Simulation summary

crystal & case & functional & remark & mean length of the stretching bonds [Å] & Cartesian force constant between the bond's two atoms (along the bond) [eV/Å²] & share of the named motion in the band [%] \\
\hline
hydroxylated monoclinic HfO2(-111), with 2.3 terminal OH and 2.3 bridging OH per nm² & band of the Hf-O stretch of O bonded to Hf and Mo (mixed with the Mo-O stretch of O bonded to three Hf and Mo; the higher in wavenumber of 2 such; one mode per cell) at the reacting site after the step O-MoO2Cl* + H2O → O-MoO2(OH)* + HCl (earlier: MoO2Cl2 binds at O-H and loses Cl as HCl), 1.3 nm² cell & r2SCAN+rVV10 & the product may have lower forms & 2.190 & 3.0 & 41 \\